First-principles data

C (Fd-3m, #227), nitrogen substitutional paired with a sulfur substitutional, charge 0, spin 1/2, about Cs symmetry, nucleus: C with 4 C at 1.51 to 1.55 Å, 3.95 Å from the atom with the most spin; DFT-HSE06 (remark: this charge is never the stable one); isotropic HFCC for ¹³C: 36.3 MHz; b(¹³C) (where A∥ = a + 2b): 1.16 MHz; net spin within the atom's Voronoi cell: 0.014 electrons; local s-channel spin population (PAW-sphere projection): 0.005 electrons; p-projected spin magnetization within the atom's PAW sphere: 0.007 electrons
4H-SiC (P63mc), interstitial Mo, 4H polytype, charge +3, spin 3/2, about C3v symmetry, nucleus: C with 4 Si at 1.88 to 2.06 Å and 1 Mo at 2.11 Å, 2.11 Å from the atom with the most spin, mean of 3 alike; DD-PBE0 on HSE06 geometries (remark: the ground state is unsure); isotropic HFCC for ¹³C: 1.10 MHz; b(¹³C) (where A∥ = a + 2b): -3.12 MHz; net spin within the atom's Voronoi cell: 0.220 electrons